Crystal & Symmetry & System & Functional & Remark & Result \\
\hline
Ta2Lu3N5O2 & I4/mmm & - & GGA-PBEsol & doubtful: the gap is so narrow that the bands may be inverted & hole effective mass mh* harmonically averaged over directions 0.826 m₀ \\
AlRuZr4C2 & P-6m2 & pressure: 8 GPa & PET-MAD-S 1.6 (machine-learned potential) & - & V/N 15.7 Å³ per atom \\
C6H8B2O4 & P-1 & - & N12-SX & - & calculated minimum direct band gap 4.431 eV \\
ZnHgSSe & R3m & - & PET-MAD-S 1.6 (machine-learned potential) & - & polycrystalline shear modulus in the Voigt-Reuss-Hill approximation 20.45 GPa; Hill-averaged Young's modulus 54.84 GPa; elastic modulus C11 85.93 GPa; elastic modulus C12 41.61 GPa; elastic modulus C13 39.68 GPa; elastic modulus C33 104.5 GPa \\
Bi2YLa & P4/mmm & - & PET-OMat-S (machine-learned potential) & - & heat of formation -0.94 eV/atom \\
GaMnAg2Se4 & Aem2 & - & HSE & - & calculated VBM–CBM gap 0.00 eV \\
LuCaNaH6 & P-6 & under biaxial strain of +0.8% in the (11-20) plane & PBEsol+D3(BJ) & doubtful & electron effective mass 1.05 m₀ \\
Au8Rh & I4/mmm & uniaxial strain ε = -3% along [001] & r²SCAN & - & average strain perpendicular to the loading direction 1.467 % \\
C2N2S4 & P21/c & - & HSE06+D3(BJ) & - & calculated minimum direct band gap 3.974 eV \\
AuAgS & C2/c & - & optB88-vdW & - & electron effective mass 0.12 m₀ \\
TiHf3Ba4O11 & P4mm & - & GGA-PBEsol & - & minimum optical phonon frequency ω_min at the Γ point (imaginary modes negative) 21.16 1/cm \\
MnCaO2 & Pmmn & pressure: 2 GPa & r²SCAN & - & maximum site-projected spin moment 4.382 μB \\